DFT results

crystal & case & functional & remark & result \\
\hline
gas-phase protolysis Rh(EtCp)(chd) + N2H4 → Rh(NH2NH)(chd) + EtCpH & EtCpH: 1-ethylcyclopentadiene, chd: 1,3-cyclohexadiene & PBE0-D3(BJ)//ωB97X-D3(BJ) & the same calculation in ωB97M-V missed its lab check on transition metals' reaction enthalpies & enthalpy change from reactants to products at 298 K 146.6 kJ mol⁻¹ \\
ZrO$_{2}$ in the polar orthorhombic phase (space group Pca2_1, No. 29) with uncompensated V_O on 1.56% of O sites & lattice-matched to the (111) plane of the polar phase at +2% biaxial strain, in its own lowest-energy orientation, Zr$_{32}$O$_{63}$ supercell & r²SCAN+rVV10 & not checked against measurements & shortest edge length of the pseudo-cubic unit cell 5.105 angstrom; intermediate pseudocubic lattice parameter 5.109 angstrom; largest pseudocubic lattice parameter 5.315 angstrom \\
N at a subsurface interstitial site of Cu(100) & least tightly bound of 3 adsorbed N per cell (5.1 per nm²), incorporated at its most favorable site 2.15 to 4.3 Å into the slab, with the others kept on the surface & rev-vdW-DF2 & - & z(N) − z(top atoms of clean surface) -3.41 angstrom; shortest N–Cu distance 1.90 angstrom; d(N–N) to the nearest other atom of the adlayer 3.91 angstrom; partial charge on N from Bader analysis -1.12 e \\
free-standing (110) slab of tetragonal (P42/nmc) HfO$_{2}$ with 12 cation layers & indices based on a 3.6 × 3.6 × 5.2 Å unit cell, bare surfaces & one-shot HSE06 on r²SCAN+rVV10 orbitals and geometries & not checked against measurements; it may have no barrier to the lower form; only metastable; the k-mesh can miss a band edge & χ (bulk CBM, two-surface average) 2.33 eV \\
gaseous MoCl2(NCMe)2 & name: bis(acetonitrile)dichloromolybdenum & ωB97M-V//ωB97X-D3(BJ) & not checked against measurements; the ion may have a lower form & adiabatic EA with rearrangement of the anion 1.65 eV \\
Si$_{2}$H$_{6}$* → SiH$_{3}$SiH$_{2}$* + H* on the Si-terminated NbSi$_{2}$(10$\bar{1}$2) surface with 7.8 CH$_{3}$O/nm² preadsorbed & 1.53 nm² surface supercell & optB88-vdW//rev-vdW-DF2 & the same calculation in rev-vdW-DF2 missed its lab check on clean surfaces' barriers; the surface itself rearranges; an adsorbed state may be short-lived; it may split as it lands; the barrier may be far too high, as the top wasn't joined to the reactant; no saddle, as the path falls straight to the products & ΔE$_{max}$ of the proposed path vs. adsorbed reactant 1.31 eV \\
H-terminated Ge(001)-(2×1) except at the reaction site & reaction Br* + H* → HBr(g) (recombinative desorption) at neighbouring atoms of two dimers in one row (Ge-Br and Sn-H), surface cell area 2.56 nm² & r²SCAN+rVV10 & the saddle may be that of another motion & ZPE contribution to the activation energy -0.02 eV \\
silicon (110) passivated with hydrogen except at the sites involved & reaction Ge2H5* + H* → GeH2* + GeH4(g) (elimination from an adsorbed fragment; the group's GeH3 leaves with the other site's H, and its Ge atom bonds to that site) at two bonded surface atoms (Si-Ge2H5 and Si-H), 1.25 nm² surface cell & RPBE//r²SCAN+rVV10 & not checked against measurements; a higher saddle may lie on the way; the saddle covers only part of the step & energy barrier 2.66 eV; E$_{a}$,rev (from adsorbed products) 1.18 eV \\
GaF3(01-12) at its fivefold site & reaction Ga(CF3COO)2* + F* + CF3COOH(g) → Ga(CF3COO)3* + HF(g) at a top Ga atom (originally bonded to 5 F), 2.01 nm² cell & r²SCAN+rVV10 & not checked against measurements; a state may be metastable & ΔE of ligand uptake 0.52 eV \\
amorphous InGaO_x (In/Ga = 1/1) & In atom (bonded to 5 O; 3.52 Å from the defect) at an O vacancy holding one H (charge -1; as H on metal; the missing O was bonded to 4 In; nearest metals In at 2.0 Å, In at 2.1 Å, In at 2.3 Å, In at 2.4 Å and In at 3.8 Å) & LAK on r²SCAN geometries & such values missed their lab check, which had only other elements; a learned potential made the glass; it may ionize in a larger cell; metals trap two of the electrons, and in HSE06 such forms are almost never as stable as charge +1 & C_Q (e²qQ/h) of ¹¹⁵In 158 MHz \\
non-crystalline ZnSnO$_{3}$ & reaction Zn-O + H2O → Zn-OH + H-O of one molecule with one Zn-O bond, for one 2 Å Zn–O bond chosen for a low-energy transition state, attacked Zn bonded to 4 O, leaving O bonded to 2 Zn and 1 Sn at 97° and 125° to that bond & r²SCAN on r²SCAN+rVV10 geometries & barely checked against measurements; a learned potential made the glass; other bonds change too; probably about 0.2 eV too low, to judge by coupled cluster on molecules; the search is unsure in glasses with a metal; includes the molecule's move from another atom, where it may react more easily & activation energy relative to the molecule's lowest-energy state next to the bond 0.49 eV \\
short-circuited IrO$_{2}$(100)/Hf$_{0.5}$Zr$_{0.5}$O$_{2}$(001)/IrO$_{2}$(100) capacitor with a polar Pca2_1 film and O-terminated electrodes & 8 cation planes thick, ordered alloy, rutile IrO2 strained to fit the film, abrupt single-domain model, polarization counted from cubic fluorite, with 1/2 O removed for each outermost cation at its top interface, polarized toward the top interface & TASK on r²SCAN+rVV10 geometries & not checked against measurements; an electrode reconstructed; the film became distorted at an interface & electric field in the film perpendicular to the interfaces (positive in the polarisation direction) -11.5 MV/cm \\